WC predicts that Ta2HfB6 in P6/mmm has a N(E) within ~0.2 eV of EF of 0.256 states/eV per atom.
DFT-r2SCAN gives C1 Ge3 Pb1 Si3 in Pmm2, No. 25 (biaxial ε∥ = +2.4%, (100) plane) a N(E) within ~0.2 eV of EF of 0.018 states/eV per atom, an E_strained − E_unstrained of 13.66 meV atom⁻¹ and a mean biaxial stress (tension positive) of 4.294 GPa.
DFT-HSE06 predicts that Fe1 Mn2 in C2/c, No. 15 has a N(E) within ~0.2 eV of EF of 0.514 states/eV per atom.
r2SCAN+SOC gives N1 Ti4 in Pm-3m, No. 221 a N(E) within ~0.2 eV of EF of 0.923 states/eV per atom.
DFT-r2SCAN gives WC-type HfS (biaxial ε∥ = -2.4%, (11-20) plane) a N(E) within ~0.2 eV of EF of 0.056 states/eV per atom, an E_strained − E_unstrained of 18.84 meV atom⁻¹ and a mean biaxial stress (tension positive) of -7.648 GPa.
DFT (LDA) gives HfZr2Ru3 in P4/mmm a N(E) within ~0.2 eV of EF of 0.308 states/eV per atom.
DFT-r2SCAN predicts that C4 Hf3 Ta1 in I4/mmm, No. 139 has a N(E) within ~0.2 eV of EF of 0.177 states/eV per atom.
r2SCAN+rVV10 predicts that ordered HfSSe0.5Te0.5 in P3m1, No. 156 has a N(E) within ~0.2 eV of EF of 0.209 states/eV per atom.
DFT-PBEsol gives CoNiIn2 in P4/mmm a N(E) within ~0.2 eV of EF of 0.497 states/eV per atom, an average Fermi velocity of 5.152 10⁵ m/s, a degree of spin polarisation around EF of -4.21 %, a modulus of rigidity (Hill average) of 54.12 GPa, an isotropic Young's modulus in the Voigt–Reuss–Hill (VRH) scheme of 144.2 GPa and an elastic stiffness constant C11 of 180.7 GPa.
DFT-r2SCAN gives Ag3 V1 in Pm-3m, No. 221 (constrained to the VPd3 lattice) a N(E) within ~0.2 eV of EF of 0.466 states/eV per atom, an average Fermi velocity of 4.170 10⁵ m/s, a degree of spin polarisation around EF of 8.76 % and a maximum site-projected spin moment of 2.814 Bohr magnetons.
DFT-r2SCAN gives C2 Ti1 V2 in Immm, No. 71 a N(E) within ~0.2 eV of EF of 0.379 states/eV per atom, an orientationally averaged unscreened plasma frequency of 3.678 eV and an orientationally averaged ρλ figure of merit of 15.38 10⁻¹⁶ Ω m².
DFT-PBEsol predicts that Ag3 Pt1 in Pm-3m, No. 221 (biaxial ε∥ = +1%, (111) plane) has a N(E) within ~0.2 eV of EF of 0.328 states/eV per atom, an average Fermi velocity of 8.560 10⁵ m/s, an E_strained − E_unstrained of 2.112 meV atom⁻¹ and a mean biaxial stress (tension positive) of 2.196 GPa.